Calculated properties

According to PBE, the (11-20) surface of In4AlP3As2 [R3m] (6.2 Å film) has an ionisation energy of 5.05 eV.